Calculated properties

Al2Ga4SSe5, 2D form; SCAN (remark: doubtful); electron affinity: 3.62 eV